Computed values

compound & system & functional & remark & result \\
\hline
gas-phase ligand redistribution reaction Si(CH3)3(N(CH3)2) + AlH3 → SiH(CH3)2(N(CH3)2) + AlH2(CH3) & - & PBE0-D3(BJ)//ωB97X-D3(BJ) & not checked against measurements & enthalpy barrier at 298 K with respect to the free reactants on the singlet potential energy surface 54.4 kJ/mol \\
gas-phase reaction Se(NEtMe)2 → SeH(NEtMe) + MeN=CHMe & - & CCSD(T)//PBE0-D3(BJ) & not checked against measurements & Δ‡H at 298 K (one step) 178.9 kJ/mol \\
gas-phase reaction B(OEt)3 + H2O → B(OH)(OEt)2 + EtOH & - & ωB97M-V//PBE0-D3(BJ) & not checked against measurements; the barrier from the reactants' complex may be much higher & one-step enthalpic barrier at 298 K, measured from the isolated reactants 90.0 kJ/mol; one-step free-energy barrier at T = 298 K and p = 1 bar, measured from the isolated reactants 136 kJ/mol; one-step free-energy barrier at T = 500 K and p = 1 bar, measured from the isolated reactants 167 kJ/mol; one-step free-energy barrier at T = 700 K and p = 1 bar, measured from the isolated reactants 198 kJ/mol \\
gas-phase reaction Si(NCO)4 + NH3 → Si(NCO)3(NH2) + HNCO & - & r2SCAN-D4//PBE0-D3(BJ) & not checked against measurements; the barrier from the reactants' complex may be much higher & one-step enthalpic barrier at 298 K, measured from the isolated reactants 95.1 kJ/mol \\
the gas-phase silylation SiH(N(CH3)2)3 + SiH4 → CH3N(CH3)SiH(SiH3)N(CH3)CH3 + HN(CH3)2 & - & ωB97M-V//ωB97X-D3(BJ) & not checked against measurements & enthalpy barrier at 298 K with respect to the free reactants on the singlet potential energy surface 181.4 kJ/mol \\
gas-phase formation of RhI(CO)4 and H2 from RhH(CO)4 and HI by protonolysis & - & ωB97M-V//ωB97X-D3(BJ) & this method missed its lab check on activation energies & enthalpy barrier at 298 K with respect to the free reactants on the singlet potential energy surface 111.1 kJ/mol \\
gas-phase reaction Nb((CH3)3CN)(N(CH3)2)3 → NbH((CH3)3CN)(N(CH3)2)2 + CH3NCH2 & - & CCSD(T)//PBE0-D3(BJ) & the same calculation in ωB97M-V missed its lab check on main-group barriers; the saddle lies below the separated products & one-step enthalpy of activation, 298 K 168.7 kJ/mol \\
gas-phase reaction MoF6 + SiH(NH2)3 → MoHF5 + SiF(NH2)3 & second reactant: a molecular model of a hydride on nitride; surface modeled: silicon nitride & r2SCAN-D4//ωB97X-D3(BJ) & not checked against measurements & enthalpy barrier at 298 K with respect to the free reactants on the singlet potential energy surface 19.3 kJ/mol \\